Calculations on the second transition state in the aqueous oxidation of the Si-Si bond of SiH2(OH)-SiH3 (a cluster model of silicon) by peracetic acid (3 further explicit waters, etchant at 1 mol/L, multistep oxidation; at this point: Si-O forms, Si-Si breaks and O-O breaks) with ωB97M-V/SMD//B3LYP-D4 yield a WBI(Si–Si_leaving) of 0.78, an IAO charge on the central Si atom of 0.99 e and an IAO partial charge of the leaving silicon atom of 0.31 e.
With r²SCAN+rVV10, we obtain for the reaction RuCp2 → C10H9Ru* + H* (by C-H scission; RuCp2 = bis(cyclopentadienyl)ruthenium) on native copper oxide modeled as Cu2O(100) with 5.6 bridging OH nm⁻² (simulation cell cross-section 1.43 nm²) a Bader charge on the reacting Cu atom in the transition state of 0.48 e, a Bader charge on the reacting O atom in the transition state of -1.19 e, a Bader charge on the reacting C atom in the transition state of -0.44 e and a Bader charge on the reacting H atom in the transition state of 0.45 e.
With PBEsol ΔSCF on HSE06 geometries, we obtain for a Hf atom (bonded to 6 O at 2.04 to 2.24 Å; 2.3 Å from the defect's centre; 3.7 Å into the amorphous HfO2 from the interface) at an O vacancy (charge +1; spin moment 1 μB; 4.1 Å into the amorphous HfO2 from the interface) in a stack of non-crystalline HfO2 layer over a non-crystalline Al2O3 underlayer (remark: atoms' shifts narrowly missed their lab check; one small model of the interface; the mean of any spin-split line; includes a wider rearrangement of the stack; includes a move of the unpaired electrons, which photoemission may not show; the frozen core made Hf's shifts 21% too large in test molecules) a Hf 4f core-level shift relative to the same atom in the defect-free structure of -0.42 eV.
Calculations on Li2PtIn in F-43m (r2SCAN structure) with r²SCAN + SOC + Boltzmann transport with a constant relaxation time (remark: the same calculation in r2SCAN missed its lab check on Hall coefficients for a constant mean free path; the mean Hall coefficient's sign depends on the scattering that is assumed) yield a normal Hall coefficient at 295 K (low field, negative for n-type conduction) of 0.771 ×10⁻¹⁰ m³/C.